First-principles data

At the PBE level, Cd₂LiGe in F-43m shows a calculated band-gap energy of 0.00 eV.
According to HSE06@PBE, Ga₆NP₅ in C222 has a calculated band-gap energy of 1.50 eV.
At the HSE06@PBE level, LaYH₆O₆ in P-6 shows a calculated E_g (direct) of 5.502 eV.
At the GW (G0W0@PBE) level, zinc-blende Si₀.₅Ge₀.₅ shows a calculated band-gap energy of 1.03 eV. Measurements on Si0.5Ge0.5 (alloy, amorphous) find an optical gap of 1.43 eV (film, hydrogenated a-Si,Ge:H, about 50 at.% Ge, magnetron sputtered, Tauc plot).
According to PBE, TaCrN2 in P3m1 has a cell volume per atom of 11.8 Å³ per atom.
According to rev-vdW-DF2, WReS₂Se₂ in P-6m2 has an E_f of -0.46 eV per atom.
According to PBEsol, Ca₂TiSnO₆ in Pmm2 has a calculated E_g (direct) of 3.339 eV.
According to PBE, LaAgTi₂O₆ in P4/mmm (+1.2% biaxial strain in the (001) plane) (remark: doubtful) has an electron effective mass of 0.67 m_e.
At the PBEsol level, Zn3In2GeO8 in Cm shows an orientationally averaged effective hole mass (harmonic average) of 3.089 m_e.
According to r2SCAN, YCd₂Ge₂ in P-3m1 (on the lattice of YAl2Ge2) has a density of states N(E) averaged over approximately E_F ± 0.2 eV of 0.302 states/eV per atom.
According to MACE-MPA-0 (machine-learned potential), tantalum arsenide in P6₃mc has an E_f of 0.10 eV per atom.
According to MACE-MPA-0 (machine-learned potential), Y2NiSiS6 in P4/mmm has an E_f of -0.86 eV per atom.
According to PBEsol, Co4HfZrSi4 in C2/m (+1.5% biaxial strain in the (100) plane) has a density of states N(E) averaged over approximately E_F ± 0.2 eV of 0.608 states/eV per atom.
According to r2SCAN, Ge₅C₇ in Cm (remark: doubtful: it includes the strain energy of another functional's geometry) has an E_f of 0.84 eV per atom.
At the PBE+D3(BJ) level, Mo3WS8 in Imm2 (-0.75% uniaxial strain along [001]) shows a maximum distance from S to its first-shell neighbors of 2.405 Å and a mean transverse normal strain of 0.135 %.
At the rSCAN level, hexagonal niobium diboride shows a density of states N(E) averaged over approximately E_F ± 0.2 eV of 0.328 states/eV per atom and a mean magnitude of the group velocity on the Fermi surface of 8.422 10⁵ m/s.